Simulation summary

GaN [F-43m], in tension along [100], other stresses relaxed / DFT-PBEsol (remark: not checked against measurements; in r2SCAN an instability sets in before the peak) / engineering strain corresponding to the ideal tensile strength 40 %
AlN [F$\bar{4}$3m, cubic], tensile axis ∥ [111], all other σ$_{ij}$ = 0 / DFT-PBEsol (remark: not checked against measurements) / engineering strain corresponding to the ideal tensile strength 15 %